Calculated properties

AgInSiTe4 (space group #82); hybrid DFT (HSE06); calculated least direct gap: 1.87 eV
LiZn2GaO4 (space group #31), temperature: 300; Boltzmann equation in PET-MAD, on a structure that the potential relaxed and DFT didn't; share of the lattice thermal conductivity that is tunnelling between modes at 300 K by the Boltzmann equation in a learned potential: 0.95 %; share of the heat-carrying phonons' scattering that is by four-phonon collisions at 300 K by the Boltzmann equation in a learned potential: 6.7 %; free path beyond which half of the heat is carried at 300 K by the Boltzmann equation in a learned potential: 120.8 nm; lattice thermal conductivity along a at 300 K by the Boltzmann equation in a learned potential: 19.34 W/(m K); lattice thermal conductivity along b at 300 K by the Boltzmann equation in a learned potential: 19.91 W/(m K); lattice thermal conductivity along c at 300 K by the Boltzmann equation in a learned potential: 19.87 W/(m K)
MgIn5Ga (space group #57); r2SCAN, for the best-conducting or the mean polarisation; energy of the lowest plasmon for the best-conducting or the mean polarisation: 11.42 eV
Zr2BeBN (space group R-3m); DFT (r2SCAN); density: 6.13 g/cm³; energy above competing phases: -13 meV/atom; cohesive energy: 6.43 eV/atom; states at Fermi level: 0.12 per eV per atom
Ti2PoO6 (space group Pnma); hybrid DFT (HSE06); electronic permittivity: 6.02; lowest optical vibration at Γ: -13 cm⁻¹; highest vibration at Γ, with the longitudinal shift: 877 cm⁻¹
Hg2SiP2S (space group I-4m2); hybrid DFT (HSE06); calculated band gap: 0.48 eV
Cd5Bi2 (space group R-3m); r2SCAN+D4; formation energy: 0.09 eV/atom
CdAlSbTe (space group #160); r2SCAN's bands fitted to HSE06's (with spin-orbit coupling); band gap of the bands used, in HSE06 with spin-orbit coupling: 1.52 eV
LiLuMo3O8 (space group #186); DFT (r2SCAN); magnetic moment: 0.00 μB/atom
Sn2Te3 (space group #166); r2SCAN+rVV10; shear modulus: 9 GPa; Young's modulus: 24 GPa
LiVO3 (space group Pbcn), (201) surface; DFT (r2SCAN) (remark: perhaps lowered by a distortion); surface energy: 0.56 J/m2
GeSbS (space group #17), carriers: electrons; hybrid DFT (HSE06); least vertical distance from the electrons' band to the next, near its edge, in HSE06, up to 5 eV: 0.17 eV
NaGeB6 (space group #64); DFT (r2SCAN); volume: 9.6 Å³/atom
Sc3S4 (space group #65), start: r²SCAN; G₀W₀@r2SCAN; quasiparticle weight Z at the Fermi level by G0W0 from r2SCAN: 0.63; narrowing of the bands at the Fermi level by G0W0 from r2SCAN: -2 %; occupied bandwidth by G0W0 from r2SCAN: 1.13 eV
HfTi3B4C2 (space group R3m); DFT (r2SCAN); shear modulus: 230 GPa; Young's modulus: 529 GPa
β-GaSe; DFT (r2SCAN); formation energy: -0.69 eV/atom [measured: GaSe (phase not stated): formation enthalpy -38 kcal/mol (298 K)]
CaLaAgSeS2(001) slab (space group #44); DFT (r2SCAN); surface energy: 0.50 J/m2
LaRh3Te6 (space group Cmc21), no spin; hybrid DFT (HSE06); calculated least direct gap: 0.91 eV; density: 7.10 g/cm³
IrPS (space group #31); DFT (r2SCAN); formation energy: -0.84 eV/atom
Mg8Ni5O14 (space group #2); r2SCAN+U; bulk modulus: 165 GPa
TlBaNbO4 (space group #19); DFT (r2SCAN); bulk modulus: 50 GPa
CrTiO2N (space group #9); DFT (PBEsol); calculated band gap: 0.69 eV
Y4CoSc3W4O24 (space group #1); r2SCAN+rVV10; formation energy: -3.13 eV/atom
CsZnScS3 (space group #63); r2SCAN+rVV10; volume: 24.6 Å³/atom
TiFe4Co2Al2Si3 (space group P-3m1), (10-14) surface, no spin; DFT (r2SCAN); surface energy: 2.46 J/m2
Mg2Hg2Te3I2 (space group #115); r2SCAN+rVV10; shear modulus: 9 GPa; Young's modulus: 25 GPa
MgZnCl4 (space group P21/c); DFT (r2SCAN); formation energy: -1.74 eV/atom
Te3O7 (space group #15); HSE06+D3; calculated least direct gap: 1.47 eV; density: 6.47 g/cm³; energy above competing phases: 132 meV/atom
Ge4MoReN8 (space group #51); DFT (r2SCAN); least plasma energy over polarisations: 0.07 eV; ratio of the second-greatest to the greatest of the three principal plasma energies: 0.65; share of sunlight that a flat surface absorbs: 75 %; transmittance of daylight through a film 200 nm thick: 13 %; plasmonic quality −ε1/ε2 at 555 nm: 0.00; reflectance at 555 nm: 24 %
WO3(102) slab (space group #14); DFT (r2SCAN); surface energy: 0.53 J/m2
CaMgFe3Si3N8 (space group #81); DFT (r2SCAN); bulk modulus: 180 GPa
Ba3Tb4O9(10-17) slab (space group #155); DFT (r2SCAN); surface energy: 1.02 J/m2